Within r2SCAN, ZnSiO2 (space group P-6m2) is found to have an E_f of -2.15 eV atom⁻¹.

Y2BiNiO6 (space group #1) was studied in r2SCAN+U+rVV10, where its E_f equals -2.54 eV atom⁻¹.

SrIr5Ge3 (space group Cmcm) was studied in r2SCAN, where its E_f equals -0.36 eV atom⁻¹.

Cu5Si2 (space group #11) was studied in r2SCAN, where its E_f equals -0.01 eV atom⁻¹.

Within r2SCAN, CuHfO3 (space group #4) is found to have an E_f of -2.48 eV atom⁻¹.

Within r2SCAN, Ba3IrO6 (space group P21/c) is found to have an E_f of -2.23 eV atom⁻¹.

Mg3ScN3 (space group #166) was studied in r2SCAN, where its E_f equals -1.19 eV atom⁻¹.

Within r2SCAN+rVV10, CuRuO5 (space group P-1) is found to have an E_f of -0.77 eV atom⁻¹.

BiScO2 (space group P-1) was studied in r2SCAN+rVV10, where its E_f equals -2.63 eV atom⁻¹.

Within r2SCAN, Mn2CoZn (space group #123) is found to have an E_f of -0.13 eV atom⁻¹.

Within r2SCAN+rVV10, Al3RhO6 (space group R3) is found to have an E_f of -2.73 eV atom⁻¹.

Within r2SCAN+rVV10, SbSiTe4 (space group P-1) (no spin) is found to have an E_f of -0.10 eV atom⁻¹.